Relaxed structures from a DFT study of these cases:
- an As vacancy with added H near the interface of Al2O3 on In-terminated InAs(001)
- an As vacancy near the interface of Al2O3 on In-terminated InAs(001)

They can include metastable forms and reference structures, such as a clean host or a free molecule. Learned potentials proposed many of the starting structures, and made any amorphous part.

A periodic cell (Al62As40H3In48O104, charge -1), relaxed in HSE06:
257
Lattice="12.2171 0 0 0 12.2171 0 -0.1269 -0.2775 28.9809" pbc="T T T"
In 3.303 5.484 0.037
In 2.69 0.178 0.324
In 6.326 8.78 0.506
In 11.954 9.024 0.544
In 8.949 6.147 0.579
In 6.151 3.046 0.651
In 9.304 11.8 0.66
As 1.41 4.21 1.456
As 4.47 7.347 1.657
As 1.475 10.584 1.795
As 10.753 1.357 1.903
As 4.405 1.496 1.859
As 7.436 10.613 1.995
As 10.63 7.418 2.1
As 7.561 4.601 2.159
In 3.008 8.964 3.238
In 2.871 3.01 3.348
In 0.089 5.813 3.255
In 9.143 2.915 3.404
In 9.058 9.049 3.438
In 0.038 12.078 3.448
In 5.924 12.178 3.433
In 5.914 6.065 3.515
As 1.494 7.447 4.812
As 4.477 10.506 4.849
As 7.58 1.381 4.907
As 10.714 4.43 4.873
As 4.416 4.457 4.945
As 10.645 10.565 4.889
As 1.492 1.431 4.956
As 7.526 7.556 4.971
In 6.033 2.924 6.402
In 9.117 5.961 6.369
In 12.153 8.998 6.4
In 3.036 12.078 6.412
In 12.162 2.943 6.47
In 2.955 6.013 6.484
In 6.019 9.082 6.477
In 9.147 12.047 6.493
As 10.552 1.515 7.947
As 7.551 4.476 7.912
As 10.62 7.455 7.931
As 1.552 10.492 7.869
As 4.517 1.405 7.957
As 1.46 4.446 8.004
As 4.545 7.499 7.984
As 7.526 10.598 8.001
H 10.649 10.615 7.962
In 11.751 11.682 9.073
In 9.125 9.049 9.438
In 6.02 -0.09 9.531
In 2.898 2.821 9.526
In 9.04 2.99 9.494
In 6.042 5.941 9.509
In 12.075 5.908 9.496
In 3.062 9.074 9.466
As 1.255 1.205 10.83
As 1.493 7.478 10.852
As 4.497 4.352 10.986
As 7.59 7.478 11
As 7.552 1.465 11.053
As 10.578 4.395 11.108
As 10.575 10.502 11.095
As 4.486 10.626 11.065
In 2.944 5.935 12.398
In 0.045 8.985 12.399
In 9.089 -0.095 12.524
In 2.898 0.023 12.493
In 12.15 2.746 12.502
In 6.034 9.011 12.487
In 5.993 2.918 12.644
In 9.091 5.995 12.612
As 4.374 7.512 13.898
As 10.829 7.483 13.924
As 1.421 4.406 13.962
As 1.435 10.582 13.97
As 7.481 10.653 13.958
As 10.661 1.25 14.203
As 4.43 1.387 14.202
As 7.454 4.532 14.196
In 9.216 9.154 15.153
In 8.758 2.588 15.379
In 3.168 3.283 15.524
In -0.003 5.918 15.537
In 2.947 9.153 15.509
In 5.711 6.014 15.606
H 8.248 7.717 15.662
In 12.011 11.658 15.696
In 5.87 11.89 15.704
O 7.186 1.332 16.012
O 4.733 10.087 16.136
O 10.985 9.913 16.27
O 4.001 5.013 16.492
O 10.906 5.122 16.797
O 6.38 7.54 16.913
O 1.385 6.705 16.991
O 1.154 0.074 17.227
O 3.762 7.702 17.15
Al 5.158 8.754 17.217
O 2.381 2.614 17.349
O 8.314 9.801 17.28
O 8.919 2.653 17.428
O 1.738 9.627 17.482
Al 3.026 6.095 17.561
O 9.738 7.719 17.609
Al 7.95 8.064 17.576
Al 7.255 1.349 17.777
O 11.457 1.811 17.82
O 8.162 5.328 17.847
Al 9.801 5.948 17.772
O 6.003 0.07 17.935
Al 0.92 1.684 17.938
Al 10.721 9.193 17.85
Al 1.332 8.071 18.128
Al 1.842 11.146 18.378
O 8.655 0.454 18.451
Al 8.664 10.949 18.538
Al 8.209 3.768 18.579
O 5.692 9.62 18.611
Al 9.976 1.753 18.718
O 6.72 2.778 18.748
O 10.423 10.658 18.813
O 11.99 8.452 18.906
O 3.411 11.48 18.914
Al 2.929 3.143 18.966
O 2.615 4.883 18.951
Al 5.087 11.233 18.984
O 2.408 7.365 19.332
O 7.55 7.716 19.308
O 5.533 5.125 19.443
O 10.03 5.902 19.515
O 1.591 2.139 19.603
O 9.205 3.041 19.867
Al 6.383 6.509 19.901
O 0.773 11.541 19.875
O 8.024 10.23 19.964
O 4.225 2.649 20.089
Al 5.796 3.54 20.058
Al 6.562 9.161 20.192
Al 11.182 11.517 20.156
O 10.605 0.94 20.314
Al 1.945 5.715 20.417
O 0.231 6.184 20.351
O 5.265 7.822 20.357
O 11.54 3.399 20.504
Al 11.135 5.046 20.56
Al 11.632 7.825 20.559
Al 3.559 7.918 20.552
O 5.533 10.799 20.759
Al 9.074 6.619 20.867
Al 0.833 2.81 21.046
O 9.89 8.169 20.971
O 2.977 9.429 21.236
O 7.468 6.082 21.253
Al 1.528 -0.043 21.404
Al 10.091 2.397 21.372
Al 8.917 9.742 21.433
O 3.103 6.511 21.504
O 10.594 10.547 21.527
O 3.284 0.104 21.614
Al 4.224 1.657 21.644
O 6.692 3.588 21.585
O 1.714 4.243 21.575
O 5.92 1.096 21.664
O 10.118 5.528 21.897
O 7.348 8.814 21.933
Al 4.076 10.672 21.919
O 0.293 8.294 21.955
O 0.823 1.411 22.106
Al 6.591 11.746 22.24
O 8.763 1.678 22.35
O 0.839 10.948 22.449
O 8.265 11.17 22.356
Al 1.652 9.35 22.497
Al 7.071 2.182 22.615
Al 7.085 5.149 22.721
O 3.829 2.715 22.932
O 10.973 2.981 22.944
O 5.283 5.172 23.007
Al 4.038 6.412 22.968
Al 11.419 10.778 23.091
O 4.829 7.92 23.166
O 5.353 10.942 23.163
Al 1.513 4.594 23.359
O 0.14 5.626 23.423
Al 6.537 8.161 23.382
Al 8.974 0.204 23.451
O 10.846 0.223 23.502
O 8.454 4.34 23.527
Al 10.453 4.97 23.601
O 3.008 10.414 23.594
Al 12.065 1.708 23.65
O 7.153 0.587 23.791
Al 0.024 7.448 23.803
O 1.788 8.245 23.824
Al 4.79 3.737 23.923
O 7.237 6.629 23.964
O 2.855 5.585 24.053
O 6.338 2.854 24.184
O 11.498 9.391 24.168
O 1.079 3.148 24.266
O 10.483 6.746 24.291
Al 4.263 11.315 24.443
O 6.574 9.092 24.96
O 8.933 11.351 24.959
O 4.485 0.686 25.051
Al 8.338 3.638 25.132
Al 2.652 9.192 25.06
O 0.608 0.919 25.24
Al 6.492 1.292 25.334
O 10.07 4.168 25.342
Al 7.491 10.475 25.536
O 4.497 4.508 25.553
Al 3.445 5.974 25.737
O 0.4 7.556 25.683
Al 7.303 6.402 25.753
O 3.551 7.78 25.768
O 4.212 10.162 25.776
O 8.18 2.021 25.9
Al 1.312 2.471 25.872
Al 11.98 9.288 25.893
Al 10.435 6.899 26.017
O 1.428 10.178 25.995
Al 5.193 8.452 26.149
O 7.248 4.63 26.162
O 6.448 11.739 26.218
O 11.379 10.935 26.428
Al 0.672 11.8 26.419
O 5.792 6.854 26.477
O 8.732 7.096 26.485
Al 4.102 1.38 26.627
Al 9.695 11.183 26.564
O 5.637 2.24 26.698
O 2.762 2.361 26.727
Al 5.663 4.029 26.774
Al 10.916 4.05 26.865
O 10.715 8.442 26.893
O 8.427 9.962 26.927
O 0.202 3.159 27.021
O 11.42 5.733 27.042
O 2.324 5.691 27.078
Al 5.115 10.977 27.109
Al 0.772 6.628 27.157
Al 8.724 1.81 27.617
O 4.049 -0.036 27.746
O 9.459 0.211 27.727
O 5.516 9.393 27.709
Al 9.109 8.568 27.751
O 10.089 2.892 27.917
O 0.962 0.371 28
H 9.166 5.047 28.109
O 5.018 4.27 28.398
O 0.945 7.61 28.534
O 7.532 1.712 28.836
In 11.974 2.085 28.822
O 8.021 7.737 28.922
O 10.045 9.729 28.954

A periodic cell (Al62As40H3In48O104, net moment 1 μB), relaxed in HSE06:
257
Lattice="12.2171 0 0 0 12.2171 0 -0.1269 -0.2775 28.9809" pbc="T T T"
In 3.306 5.454 0.012
In 2.691 0.165 0.306
In 8.946 6.123 0.54
In 6.323 8.749 0.485
In 11.952 9.012 0.505
In 6.164 3.008 0.61
In 9.274 11.799 0.633
As 1.414 4.185 1.435
As 4.469 7.318 1.634
As 4.422 1.472 1.833
As 1.47 10.567 1.769
As 10.754 1.329 1.881
As 7.431 10.586 1.982
As 7.559 4.577 2.124
As 10.639 7.384 2.059
In 0.094 5.787 3.218
In 3.017 8.954 3.188
In 9.17 2.913 3.339
In 2.897 2.998 3.298
In 9.061 9.002 3.383
In 0.034 12.053 3.419
In 5.906 12.14 3.408
In 5.917 6.042 3.48
As 7.558 1.411 4.844
As 1.513 7.427 4.771
As 4.463 10.482 4.844
As 1.529 1.401 4.895
As 4.417 4.442 4.919
As 10.714 4.413 4.86
As 7.526 7.532 4.941
As 10.643 10.517 4.862
In 9.139 5.973 6.335
In 12.172 8.935 6.327
In 9.012 11.989 6.315
In 0.025 2.945 6.377
In 5.996 2.894 6.382
In 6.03 9.063 6.443
In 3.005 12.04 6.395
In 2.959 5.998 6.451
As 10.821 1.147 7.711
As 4.504 1.366 7.93
As 7.515 4.502 7.86
As 4.528 7.508 7.95
As 10.615 7.479 7.906
As 1.475 10.482 7.872
As 1.45 4.448 7.98
As 7.546 10.577 7.982
H 9.982 2.018 8.642
In 9.079 8.991 9.449
In 3.037 9.063 9.443
In 2.982 2.895 9.463
In 12.08 5.939 9.465
In 6.013 5.985 9.496
In 0.005 11.955 9.474
In 6.01 12.106 9.504
In 8.698 3.29 9.815
As 1.495 7.47 10.848
As 1.418 1.381 10.98
As 4.529 4.371 11.002
As 7.583 7.47 11.018
As 10.61 10.529 10.962
As 4.483 10.604 11.037
As 7.493 1.41 11.115
As 10.608 4.438 11.127
In 2.952 5.946 12.406
In 0.034 9 12.363
In 6.021 9.01 12.501
In 9.143 12.092 12.517
In 2.959 -0.045 12.569
In 12.089 2.774 12.615
In 5.966 2.918 12.712
In 9.092 6.018 12.67
As 4.378 7.509 13.911
As 10.839 7.523 13.923
As 7.489 10.661 13.938
As 1.428 4.43 13.975
As 1.414 10.564 13.98
As 10.65 1.219 14.237
As 7.451 4.54 14.221
As 4.423 1.387 14.254
In 9.205 9.165 15.176
In 8.752 2.591 15.393
In 0.002 5.949 15.542
In 2.939 9.137 15.53
In 3.157 3.299 15.559
In 5.695 6.01 15.643
H 8.246 7.714 15.639
In 12.016 11.641 15.74
In 5.882 11.88 15.729
O 7.189 1.325 16.021
O 4.738 10.084 16.125
O 10.99 9.89 16.283
O 3.986 5.019 16.525
O 10.878 5.135 16.754
O 6.389 7.548 16.914
O 1.38 6.711 17
O 3.772 7.701 17.137
O 1.168 0.065 17.241
Al 5.164 8.758 17.217
O 8.307 9.804 17.277
O 2.372 2.607 17.363
O 8.92 2.652 17.437
O 1.738 9.624 17.491
Al 3.02 6.109 17.604
O 9.728 7.717 17.615
Al 7.945 8.069 17.597
Al 7.257 1.347 17.789
O 11.454 1.791 17.811
O 8.151 5.32 17.849
Al 9.788 5.943 17.764
O 6.009 0.061 17.944
Al 10.722 9.182 17.867
Al 0.917 1.673 17.953
Al 1.324 8.071 18.14
Al 1.85 11.139 18.396
O 8.657 0.451 18.456
Al 8.664 10.947 18.543
Al 8.206 3.763 18.591
O 5.696 9.615 18.613
Al 9.978 1.746 18.724
O 6.717 2.774 18.754
O 10.422 10.653 18.817
O 11.989 8.447 18.922
O 3.42 11.471 18.923
Al 2.923 3.131 18.981
O 2.604 4.868 18.967
Al 5.094 11.227 18.998
O 2.43 7.347 19.308
O 7.549 7.706 19.318
O 5.524 5.119 19.449
O 10.03 5.888 19.505
O 1.587 2.121 19.615
O 9.204 3.032 19.873
Al 6.38 6.5 19.909
O 0.775 11.527 19.884
O 8.026 10.216 19.964
O 4.223 2.637 20.096
Al 5.79 3.534 20.064
Al 6.561 9.153 20.201
Al 11.184 11.507 20.163
O 10.609 0.931 20.316
O 0.233 6.177 20.349
Al 1.94 5.691 20.433
O 5.265 7.814 20.359
O 11.542 3.39 20.489
Al 11.137 5.036 20.553
Al 11.63 7.814 20.573
Al 3.559 7.907 20.551
O 5.536 10.785 20.766
Al 9.075 6.607 20.862
O 9.889 8.157 20.971
Al 0.824 2.794 21.055
O 2.973 9.416 21.236
O 7.47 6.071 21.255
Al 1.532 -0.059 21.414
Al 10.092 2.388 21.374
Al 8.918 9.732 21.435
O 3.094 6.506 21.504
O 10.596 10.533 21.531
O 3.287 0.088 21.621
Al 4.224 1.643 21.648
O 6.693 3.579 21.587
O 1.709 4.227 21.582
O 5.921 1.085 21.663
O 10.123 5.523 21.89
O 7.35 8.805 21.937
Al 4.078 10.655 21.925
O 0.296 8.278 21.966
O 0.826 1.394 22.112
Al 6.591 11.736 22.243
O 8.766 1.672 22.353
O 8.267 11.164 22.35
Al 1.655 9.336 22.507
O 0.841 10.932 22.458
Al 7.072 2.171 22.613
Al 7.087 5.141 22.724
O 3.832 2.702 22.937
O 10.985 2.967 22.932
O 5.282 5.165 23
Al 4.036 6.404 22.965
Al 11.419 10.764 23.097
O 4.828 7.912 23.163
O 5.357 10.93 23.167
Al 8.976 0.195 23.446
Al 1.506 4.58 23.363
O 0.136 5.614 23.425
Al 6.536 8.151 23.383
O 10.848 0.211 23.505
O 8.464 4.339 23.523
Al 10.451 4.968 23.599
O 3.013 10.399 23.595
Al 12.067 1.693 23.651
O 7.155 0.578 23.79
Al 0.023 7.436 23.801
O 1.791 8.231 23.834
Al 4.794 3.73 23.917
O 2.851 5.571 24.045
O 7.235 6.62 23.968
O 6.345 2.849 24.185
O 11.499 9.375 24.172
O 1.078 3.134 24.268
O 10.481 6.738 24.293
Al 4.266 11.306 24.445
O 8.935 11.337 24.949
O 6.577 9.081 24.962
O 4.494 0.678 25.053
Al 8.344 3.629 25.125
Al 2.667 9.176 25.061
O 0.62 0.903 25.236
Al 6.496 1.282 25.332
O 10.078 4.151 25.335
O 4.504 4.508 25.548
Al 7.495 10.464 25.534
Al 3.431 5.957 25.725
O 0.391 7.532 25.685
Al 7.32 6.398 25.757
O 3.568 7.758 25.767
O 4.216 10.151 25.776
O 8.184 2.011 25.898
Al 1.319 2.456 25.869
Al 11.991 9.273 25.892
Al 10.454 6.894 26.02
O 1.438 10.157 25.998
O 7.259 4.623 26.158
Al 5.205 8.438 26.155
O 6.456 11.73 26.219
O 11.389 10.919 26.42
Al 0.681 11.781 26.408
O 5.827 6.856 26.51
O 8.75 7.094 26.487
Al 9.706 11.171 26.546
Al 4.109 1.376 26.625
O 5.646 2.235 26.704
O 2.768 2.356 26.731
Al 5.672 4.028 26.763
Al 10.919 4.035 26.859
O 10.734 8.433 26.916
O 8.438 9.954 26.923
O 0.205 3.143 27.015
O 2.318 5.666 27.066
O 11.418 5.717 27.053
Al 5.12 10.97 27.104
Al 0.772 6.607 27.159
Al 8.736 1.792 27.606
O 4.055 -0.043 27.742
O 9.483 0.199 27.711
O 5.518 9.389 27.71
Al 9.113 8.56 27.75
O 10.093 2.88 27.917
O 0.965 0.354 27.989
H 9.142 5.017 28.072
O 5.031 4.256 28.392
O 0.961 7.585 28.537
O 7.559 1.656 28.843
In 11.976 2.058 28.8
O 8.029 7.726 28.924
O 10.033 9.718 28.968
